Computed values

Q: What does r²SCAN give for cubic WAl (space group #221)?
A: The mass density is 11.58 g/cm³, the ΔE vs. competing phases is 505 meV/atom, the energy of cohesion is 5.42 eV per atom and the DOS(E_F) is 1.12 per eV per atom.

Task: estimate the r²SCAN result for tetragonal Mo2Si (space group #140).
Answer: mass density 8.44 g/cm³, ΔE vs. competing phases 61 meV/atom, energy of cohesion 5.62 eV per atom and DOS(E_F) 0.72 per eV per atom

Q: What does r²SCAN give for FeIr (space group Pm-3m)?
A: The mass density is 15.41 g/cm³, the energy of cohesion is 6.09 eV per atom and the DOS(E_F) is 0.24 per eV per atom.

Q: What does GGA-PBEsol give for hexagonal Nb2CP (space group #194)?
A: The mass density is 7.13 g/cm³, the ΔE vs. competing phases is 7 meV/atom and the DOS(E_F) is 0.33 per eV per atom.
As measured, it has a density of 7.09 g/cm³ (theoretical density from lattice parameters).

Task: estimate the r²SCAN+rVV10 result for 2H-WSe2 (space group P63/mmc).
Answer: mass density 9.15 g/cm³, ΔE vs. competing phases -614 meV/atom and energy of cohesion 5.21 eV per atom
Experiment gives WSe2 (P63/mmc) a density of 9.2 g/cm³ and a cohesive energy of 5.13 eV per atom (heats of formation).

Task: estimate the r²SCAN result for monoclinic ScOF (space group #14).
Answer: mass density 3.87 g/cm³, ΔE vs. competing phases -28 meV/atom and energy of cohesion 6.66 eV per atom

Task: estimate the r²SCAN result for tetragonal Hf3Rh2C2 (space group #139).
Answer: mass density 12.83 g/cm³, ΔE vs. competing phases 34 meV/atom, energy of cohesion 7.43 eV per atom and DOS(E_F) 0.19 per eV per atom

Q: What does r²SCAN give for triclinic Cu13Ag7 (space group #1)?
A: The mass density is 9.66 g/cm³, the ΔE vs. competing phases is 109 meV/atom, the energy of cohesion is 3.43 eV per atom and the DOS(E_F) is 0.29 per eV per atom.

Task: estimate the r²SCAN result for cubic sodium tungsten bronze (NaWO3).
Answer: mass density 7.27 g/cm³, ΔE vs. competing phases 4 meV/atom, energy of cohesion 5.80 eV per atom and DOS(E_F) 0.19 per eV per atom

Task: estimate the r²SCAN result for Ti2GeC MAX phase (space group P63/mmc).
Answer: mass density 5.63 g/cm³, ΔE vs. competing phases -3 meV/atom, energy of cohesion 6.10 eV per atom and DOS(E_F) 0.39 per eV per atom
Experiment gives it a density of 5.64 g/cm³ (H-phase, X-ray density, X-ray diffraction).

Task: estimate the GGA-PBEsol result for orthorhombic Y5Al2Bi2 (space group #64).
Answer: mass density 6.19 g/cm³, ΔE vs. competing phases 12 meV/atom and DOS(E_F) 0.82 per eV per atom

Task: estimate the r²SCAN result for Nb2C (space group Pnnm) (no spin).
Answer: mass density 7.81 g/cm³, energy of cohesion 7.39 eV per atom and DOS(E_F) 0.394 per eV per atom
Experiment gives Nb2C (Fe2N type, P63/mmc) a density of 7800 kg/m³. Experiment gives Nb2C (hexagonal, P63/mmc) a cohesive energy of 8.1 eV per atom (atomization energy from thermochemical data at 298 K).

Task: estimate the r²SCAN result for SrMgAg2 (space group Pnma).
Answer: mass density 5.34 g/cm³, ΔE vs. competing phases 34 meV/atom, energy of cohesion 2.53 eV per atom and DOS(E_F) 0.43 per eV per atom

Task: estimate the r²SCAN result for orthorhombic Mn3FeGe2 (space group #38).
Answer: mass density 7.30 g/cm³, ΔE vs. competing phases 81 meV/atom, energy of cohesion 3.77 eV per atom and DOS(E_F) 0.43 per eV per atom

Q: What does r²SCAN give for tetragonal TaGa (space group #123)?
A: The mass density is 12.78 g/cm³, the ΔE vs. competing phases is 169 meV/atom, the energy of cohesion is 5.55 eV per atom and the DOS(E_F) is 0.40 per eV per atom.

Q: What does r²SCAN+rVV10 give for cubic NbFe4Au (space group #216)?
A: The mass density is 10.64 g/cm³, the ΔE vs. competing phases is 32 meV/atom, the energy of cohesion is 5.08 eV per atom and the DOS(E_F) is 0.94 per eV per atom.

Task: estimate the r²SCAN result for cubic TiV3C4 (space group #221).
Answer: mass density 5.62 g/cm³, ΔE vs. competing phases 66 meV/atom, energy of cohesion 6.78 eV per atom and DOS(E_F) 0.49 per eV per atom

Task: estimate the r²SCAN result for orthorhombic TaNb (space group #65).
Answer: mass density 12.60 g/cm³, ΔE vs. competing phases 9 meV/atom, energy of cohesion 7.19 eV per atom and DOS(E_F) 1.34 per eV per atom

Q: What does r²SCAN give for orthorhombic NiCuAl (space group #63)?
A: The mass density is 7.07 g/cm³, the ΔE vs. competing phases is 37 meV/atom, the energy of cohesion is 4.46 eV per atom and the DOS(E_F) is 0.26 per eV per atom.

Q: What does r²SCAN give for HfTa2N (space group P4/nmm)?
A: The mass density is 15.23 g/cm³, the ΔE vs. competing phases is 54 meV/atom, the energy of cohesion is 7.68 eV per atom and the DOS(E_F) is 0.58 per eV per atom.

Task: estimate the r²SCAN result for cubic Y3InN (space group #221).
Answer: mass density 5.90 g/cm³, ΔE vs. competing phases -97 meV/atom, energy of cohesion 5.09 eV per atom and DOS(E_F) 0.40 per eV per atom

Q: What does r²SCAN give for tetragonal WSi2 (space group #139)?
A: The mass density is 9.90 g/cm³, the ΔE vs. competing phases is -101 meV/atom, the energy of cohesion is 6.08 eV per atom and the DOS(E_F) is 0.06 per eV per atom.
Experimentally, it has a density of 9.75 g/cm³ (MoSi2 type (C11b), X-ray density).

Q: What does r²SCAN give for cubic ScF3?
A: The mass density is 2.59 g/cm³, the ΔE vs. competing phases is -4220 meV/atom and the energy of cohesion is 5.92 eV per atom.
In experiments on it, the density is 2.53 g/cm³ (293 K) and the cohesive energy is 5.86 eV per atom (heats of formation).

Q: What does r²SCAN give for ErScIn (space group P63/mmc)?
A: The mass density is 7.23 g/cm³, the ΔE vs. competing phases is 1 meV/atom and the DOS(E_F) is 0.93 per eV per atom.